DFT results

gas-phase reaction GeH3Br → GeH3 + Br by a collision-limit estimate on PBE0-D3(BJ) (remark: not checked against measurements) => log10 of an upper bound on the high-pressure rate constant in s⁻¹ at 200 °C -21.0, log10 of an upper bound on the high-pressure rate constant in s⁻¹ at 300 °C -14.5, log10 of an upper bound on the high-pressure rate constant in s⁻¹ at 400 °C -9.9
gas-phase reaction WO(NEtMe)4 → WO(NEtMe)3 + NEtMe by a collision-limit estimate on ωB97M(2)//PBE0-D3(BJ) (remark: not checked against measurements) => log10 of an upper bound on the high-pressure rate constant in s⁻¹ at 200 °C -5.6, log10 of an upper bound on the high-pressure rate constant in s⁻¹ at 300 °C -0.8, log10 of an upper bound on the high-pressure rate constant in s⁻¹ at 400 °C 2.6
the gas-phase reaction PH2(NEtMe) → PH2 + NEtMe by a collision-limit estimate on PBE0-D3(BJ) (remark: not checked against measurements) => log10 of an upper bound on the high-pressure rate constant in s⁻¹ at 200 °C -9.9, log10 of an upper bound on the high-pressure rate constant in s⁻¹ at 300 °C -4.9, log10 of an upper bound on the high-pressure rate constant in s⁻¹ at 400 °C -1.4
gas-phase reaction ZrCpCl3 → ZrCpCl2 + Cl by a collision-limit estimate on ωB97M(2)//PBE0-D3(BJ) (remark: not checked against measurements) => log10 of an upper bound on the high-pressure rate constant in s⁻¹ at 200 °C -32.6, log10 of an upper bound on the high-pressure rate constant in s⁻¹ at 300 °C -23.8, log10 of an upper bound on the high-pressure rate constant in s⁻¹ at 400 °C -17.6
gas-phase reaction BF3(NHMe2) → BF3 + HNMe2 by a collision-limit estimate on r²SCAN-D4//PBE0-D3(BJ) (remark: not checked against measurements) => log10 of an upper bound on the high-pressure rate constant in s⁻¹ at 200 °C 5.5, log10 of an upper bound on the high-pressure rate constant in s⁻¹ at 300 °C 7.7, log10 of an upper bound on the high-pressure rate constant in s⁻¹ at 400 °C 9.3
gas-phase reaction Rh(acac)(C4H6) → Rh(acac) + butadiene, C4H6: butadiene, acac: acetylacetonato by a collision-limit estimate on r²SCAN-D4//PBE0-D3(BJ) (remark: not checked against measurements; a ground state's spin is unsure) => log10 of an upper bound on the high-pressure rate constant in s⁻¹ at 200 °C -15.9, log10 of an upper bound on the high-pressure rate constant in s⁻¹ at 300 °C -9.7, log10 of an upper bound on the high-pressure rate constant in s⁻¹ at 400 °C -5.3
gas-phase reaction Zn(hfac)2 → Zn(hfac) + hfac, hfac: hexafluoroacetylacetonato by a collision-limit estimate on ωB97M-V//PBE0-D3(BJ) (remark: not checked against measurements) => log10 of an upper bound on the high-pressure rate constant in s⁻¹ at 200 °C -26.2, log10 of an upper bound on the high-pressure rate constant in s⁻¹ at 300 °C -17.8, log10 of an upper bound on the high-pressure rate constant in s⁻¹ at 400 °C -11.9
gas-phase reaction Cr(CO)5(OH2) → Cr(CO)4(OH2) + CO by a collision-limit estimate on ωB97M-V//PBE0-D3(BJ) (remark: not checked against measurements; a structure keeps a stray imaginary mode) => log10 of an upper bound on the high-pressure rate constant in s⁻¹ at 200 °C 3.9, log10 of an upper bound on the high-pressure rate constant in s⁻¹ at 300 °C 6.3, log10 of an upper bound on the high-pressure rate constant in s⁻¹ at 400 °C 8.0
gas-phase reaction Sr(dmap)2 → Sr(dmap) + dmap, dmap: 1-dimethylamino-2-propoxo by a collision-limit estimate on PBE0-D3(BJ) (remark: not checked against measurements) => log10 of an upper bound on the high-pressure rate constant in s⁻¹ at 200 °C -23.4, log10 of an upper bound on the high-pressure rate constant in s⁻¹ at 300 °C -15.5, log10 of an upper bound on the high-pressure rate constant in s⁻¹ at 400 °C -10.0
gas-phase reaction Si(OEt)4 → Si(OEt)3 + OEt by a collision-limit estimate on r²SCAN-D4//PBE0-D3(BJ) (remark: not checked against measurements) => log10 of an upper bound on the high-pressure rate constant in s⁻¹ at 200 °C -31.3, log10 of an upper bound on the high-pressure rate constant in s⁻¹ at 300 °C -22.0, log10 of an upper bound on the high-pressure rate constant in s⁻¹ at 400 °C -15.5
the gas-phase reaction Zn(NMe2)(OiPr) → Zn(OiPr) + NMe2 by a collision-limit estimate on ωB97M-V//PBE0-D3(BJ) (remark: not checked against measurements) => log10 of an upper bound on the high-pressure rate constant in s⁻¹ at 200 °C -12.0, log10 of an upper bound on the high-pressure rate constant in s⁻¹ at 300 °C -6.6, log10 of an upper bound on the high-pressure rate constant in s⁻¹ at 400 °C -2.8
gas-phase reaction PH2(iPr) → PH2 + iPr by a collision-limit estimate on PBE0-D3(BJ) (remark: not checked against measurements) => log10 of an upper bound on the high-pressure rate constant in s⁻¹ at 200 °C -10.7, log10 of an upper bound on the high-pressure rate constant in s⁻¹ at 300 °C -5.6, log10 of an upper bound on the high-pressure rate constant in s⁻¹ at 400 °C -2.0